Within r²SCAN+D3(BJ)-ATM, monoclinic InNbO₄ (indium orthoniobate) (P2/c) is found to have a calculated largest energy gap near the Fermi level of 3.793 eV and a calculated gap between the highest occupied and lowest unoccupied levels of 3.793 eV.